| Crystal | Space group | System | Functional | Remark | Result |
|---|---|---|---|---|---|
| Cs2RbBiF6 | Fm-3m, no. 225 | valence-band holes | r2SCAN with spin–orbit coupling | - | S (600 K, doping 1e+18 cm⁻³) 750 uV/K; S (600 K, doping 1e+19 cm⁻³) 552 uV/K; S (600 K, doping 1e+20 cm⁻³) 353 uV/K; S (600 K, doping 1e+21 cm⁻³) 155 uV/K |
| Ag2HgGeTeSe3 | Cm, no. 8 | electrons as charge carriers | HSE06 with spin–orbit coupling | - | S (600 K, doping 1e+18 cm⁻³) -248 uV/K; S (600 K, doping 1e+19 cm⁻³) -118 uV/K |
| In7GeIrO8 | F-43m, no. 216 | valence-band holes | r2SCAN with spin–orbit coupling | The undoped crystal's own electrons and holes change the coefficient by 10 μV/K or more up to 10¹⁸ per cm³ at 600 K and up to 10²⁰ at 900 K, and the second set's often at heavier doping and lower temperature too. Those values, of which some even have their sign reversed, hang on the gap, and on giving electrons and holes the same relaxation time. r2SCAN usually makes a gap too narrow. HSE06 gives these bands a gap of 1.29 eV; The holes are so heavy that they may hop rather than move in bands, which the calculation assumes | S (600 K, doping 1e+18 cm⁻³) 320 uV/K; S (600 K, doping 1e+19 cm⁻³) 599 uV/K; S (600 K, doping 1e+20 cm⁻³) 408 uV/K; S (600 K, doping 1e+21 cm⁻³) 205 uV/K |
| Ag2HgSiSe2S2 | C2, no. 5 | valence-band holes | HSE06 with spin–orbit coupling | - | S (600 K, doping 1e+18 cm⁻³) 659 uV/K; S (600 K, doping 1e+19 cm⁻³) 461 uV/K; S (600 K, doping 1e+20 cm⁻³) 269 uV/K; S (600 K, doping 1e+21 cm⁻³) 115 uV/K |
| Bi2Mo3O12 | P21/c | electrons | HSE06 | - | S (600 K, doping 1e+18 cm⁻³) -715 uV/K; S (600 K, doping 1e+19 cm⁻³) -517 uV/K; S (600 K, doping 1e+20 cm⁻³) -320 uV/K; S (600 K, doping 1e+21 cm⁻³) -131 uV/K |
| InGa2Sb3 | Cc | electrons | HSE06 with spin–orbit coupling | - | S (600 K, doping 1e+18 cm⁻³) -192 uV/K; S (600 K, doping 1e+19 cm⁻³) -144 uV/K; S (600 K, doping 1e+20 cm⁻³) -132 uV/K |
| ZnInAlTe3Se | P1, no. 1 | valence-band holes | r2SCAN with spin–orbit coupling | - | S (600 K, doping 1e+18 cm⁻³) 549 uV/K; S (600 K, doping 1e+19 cm⁻³) 356 uV/K; S (600 K, doping 1e+20 cm⁻³) 195 uV/K; S (600 K, doping 1e+21 cm⁻³) 97 uV/K |
| AgInGeSe4 | I-4, no. 82 | valence-band holes | r2SCAN with spin–orbit coupling | - | S (600 K, doping 1e+18 cm⁻³) 707 uV/K; S (600 K, doping 1e+19 cm⁻³) 509 uV/K; S (600 K, doping 1e+20 cm⁻³) 316 uV/K; S (600 K, doping 1e+21 cm⁻³) 148 uV/K |
| GeSi7 | P-43m | holes | r2SCAN with spin–orbit coupling | The undoped crystal's own electrons and holes change the coefficient by 10 μV/K or more up to 10¹⁸ per cm³ at 600 K and up to 10¹⁹ at 900 K, and the second set's often at heavier doping and lower temperature too. Those values hang on the gap, and on giving electrons and holes the same relaxation time. r2SCAN usually makes a gap too narrow. HSE06 gives these bands a gap of 0.94 eV | S (600 K, doping 1e+18 cm⁻³) 569 uV/K; S (600 K, doping 1e+19 cm⁻³) 396 uV/K; S (600 K, doping 1e+20 cm⁻³) 209 uV/K; S (600 K, doping 1e+21 cm⁻³) 67 uV/K |
| Rb2P2S6 | Immm, no. 71 | electrons as charge carriers | HSE06 with spin–orbit coupling | - | S (600 K, doping 1e+18 cm⁻³) -655 uV/K; S (600 K, doping 1e+19 cm⁻³) -457 uV/K; S (600 K, doping 1e+20 cm⁻³) -262 uV/K; S (600 K, doping 1e+21 cm⁻³) -86 uV/K |
| Ge4SiS6 | Cc | holes | HSE06 with spin–orbit coupling | - | S (600 K, doping 1e+18 cm⁻³) 666 uV/K; S (600 K, doping 1e+19 cm⁻³) 468 uV/K; S (600 K, doping 1e+20 cm⁻³) 273 uV/K; S (600 K, doping 1e+21 cm⁻³) 93 uV/K |
| sillenite-type Bi12TiO20 | - | electrons as charge carriers | HSE06 with spin–orbit coupling | - | S (600 K, doping 1e+18 cm⁻³) -631 uV/K; S (600 K, doping 1e+19 cm⁻³) -433 uV/K; S (600 K, doping 1e+20 cm⁻³) -241 uV/K; S (600 K, doping 1e+21 cm⁻³) -77 uV/K |
| Ba5Sb2O2 | P4/mmm, no. 123 | valence-band holes | r2SCAN with spin–orbit coupling | The undoped crystal's own electrons and holes change the coefficient by 10 μV/K or more up to 10¹⁸ per cm³ at 600 K and up to 10¹⁹ at 900 K, and the second set's often at heavier doping and lower temperature too. Those values hang on the gap, and on giving electrons and holes the same relaxation time. r2SCAN usually makes a gap too narrow. HSE06 gives these bands a gap of 0.68 eV | S (600 K, doping 1e+18 cm⁻³) 419 uV/K; S (600 K, doping 1e+19 cm⁻³) 268 uV/K; S (600 K, doping 1e+20 cm⁻³) 128 uV/K; S (600 K, doping 1e+21 cm⁻³) 46 uV/K |
| SrCaSb | I4/mmm | holes | HSE06 with spin–orbit coupling | - | S (600 K, doping 1e+18 cm⁻³) -107 uV/K; S (600 K, doping 1e+19 cm⁻³) 486 uV/K; S (600 K, doping 1e+20 cm⁻³) 321 uV/K; S (600 K, doping 1e+21 cm⁻³) 124 uV/K |
| MgAlO(PO4) | P21/c, no. 14 | electrons as charge carriers | r2SCAN with spin–orbit coupling | - | S (600 K, doping 1e+18 cm⁻³) -493 uV/K; S (600 K, doping 1e+19 cm⁻³) -297 uV/K; S (600 K, doping 1e+20 cm⁻³) -124 uV/K |
| BaV2O6 (barium metavanadate) | C222, no. 21 | electrons as charge carriers | HSE06 with spin–orbit coupling | - | S (600 K, doping 1e+18 cm⁻³) -755 uV/K; S (600 K, doping 1e+19 cm⁻³) -557 uV/K; S (600 K, doping 1e+20 cm⁻³) -359 uV/K; S (600 K, doping 1e+21 cm⁻³) -166 uV/K |
| stannite Ag2CdGeSe4 | I-42m | electrons | r2SCAN with spin–orbit coupling | The undoped crystal's own electrons and holes change the coefficient by 10 μV/K or more up to 10¹⁸ per cm³ at 600 K and up to 10¹⁹ at 900 K, and the second set's often at heavier doping and lower temperature too. Those values hang on the gap, and on giving electrons and holes the same relaxation time. r2SCAN usually makes a gap too narrow. HSE06 gives these bands a gap of 0.81 eV | S (600 K, doping 1e+18 cm⁻³) -200 uV/K; S (600 K, doping 1e+19 cm⁻³) -110 uV/K |
| La5GaTe8 | I-4, no. 82 | electrons as charge carriers | HSE06 with spin–orbit coupling | - | S (600 K, doping 1e+18 cm⁻³) -531 uV/K; S (600 K, doping 1e+19 cm⁻³) -338 uV/K; S (600 K, doping 1e+20 cm⁻³) -181 uV/K; S (600 K, doping 1e+21 cm⁻³) -106 uV/K |
| Ga3AlN4 | Pm | holes | r2SCAN with spin–orbit coupling | - | S (600 K, doping 1e+18 cm⁻³) 718 uV/K; S (600 K, doping 1e+19 cm⁻³) 520 uV/K; S (600 K, doping 1e+20 cm⁻³) 326 uV/K; S (600 K, doping 1e+21 cm⁻³) 152 uV/K |
| BaSi2P2 | P42mc, no. 105 | valence-band holes | r2SCAN with spin–orbit coupling | The undoped crystal's own electrons and holes change the coefficient by 10 μV/K or more up to 10¹⁸ per cm³ at 900 K, and the second set's often at heavier doping and lower temperature too. Those values hang on the gap, and on giving electrons and holes the same relaxation time. r2SCAN usually makes a gap too narrow. HSE06 gives these bands a gap of 1.33 eV | S (600 K, doping 1e+18 cm⁻³) 445 uV/K; S (600 K, doping 1e+19 cm⁻³) 252 uV/K; S (600 K, doping 1e+20 cm⁻³) 99 uV/K; S (600 K, doping 1e+21 cm⁻³) 53 uV/K |
| Ba2TiSe2S2 | I4/mmm, no. 139 | electrons as charge carriers | HSE06 with spin–orbit coupling | - | S (600 K, doping 1e+18 cm⁻³) -261 uV/K; S (600 K, doping 1e+19 cm⁻³) -294 uV/K; S (600 K, doping 1e+20 cm⁻³) -113 uV/K |
| WO3 | Pbcm | electrons | r2SCAN with spin–orbit coupling | - | S (600 K, doping 1e+18 cm⁻³) -578 uV/K; S (600 K, doping 1e+19 cm⁻³) -382 uV/K; S (600 K, doping 1e+20 cm⁻³) -201 uV/K; S (600 K, doping 1e+21 cm⁻³) -65 uV/K |
| In3GaO6 | Cmc21 | electrons | HSE06 with spin–orbit coupling | - | S (600 K, doping 1e+18 cm⁻³) -386 uV/K; S (600 K, doping 1e+19 cm⁻³) -198 uV/K; S (600 K, doping 1e+20 cm⁻³) -62 uV/K |
| Nb2Ru3Sn2 | R3m, no. 160 | electrons as charge carriers | r2SCAN with spin–orbit coupling | The undoped crystal's own electrons and holes change the coefficient by 10 μV/K or more up to 10¹⁸ per cm³ at 300 K, up to 10¹⁹ at 600 K and up to 10²⁰ at 900 K, and the second set's often at heavier doping and lower temperature too. Those values hang on the gap, and on giving electrons and holes the same relaxation time. HSE06 gives these bands a gap of 0.69 eV | S (600 K, doping 1e+18 cm⁻³) -142 uV/K; S (600 K, doping 1e+19 cm⁻³) -248 uV/K; S (600 K, doping 1e+20 cm⁻³) -157 uV/K; S (600 K, doping 1e+21 cm⁻³) -42 uV/K |